ωB97M-V/SMD//B3LYP-D4 run on reaction intermediate for aqueous wet-etch cleavage of the In-As bond in In(OH)2(H2O)-AsH2, a cluster representing InAs, by acid hydrolysis with H3O⁺, 6 further explicit waters, etchant at 1 mol/L, hydrolysis; at this point: with the bond whole and no new group other than water on the metal finished: WBI of the In–As bond to the leaving group = 0.51, IAO charge on the central In atom = 1.46 e, intrinsic atomic orbital (IAO) charge of the departing arsenic = 0.30 e